ruthenium aluminide (No. 221), freestanding [110]-oriented nanowire, 0.49 nm in diameter,, 6 atoms per unit cell, composition Al3Ru3 by r2SCAN (remark: partly reconstructed from the ideal cut; magnetic here, unlike the bulk, perhaps spuriously; functionals differ widely on its moments; its moments gain little, and may vanish with more k-points) => maximum atomic magnetic moment 0.60 Bohr magnetons, lowest signed atom-resolved magnetic moment (positive along the largest moment) -0.37 Bohr magnetons, Σμ_i over all atoms in the 6-atom cell 0.52 Bohr magnetons